| formula | space group | functional | shear modulus (Hill average) [GPa] | Young's modulus (Hill average) [GPa] | Poisson's ratio (Hill average) | longitudinal speed of sound in a polycrystal [km/s] | transverse speed of sound in a polycrystal [km/s] | elastic Debye temperature [K] |
|---|---|---|---|---|---|---|---|---|
| monoclinic ordered Mg₀.₅Zn₀.₅O | Cm, #8 | rigid-ion Morse (force field) | 34.08 | 94.22 | 0.382 | 6.477 | 2.827 | 416.9 |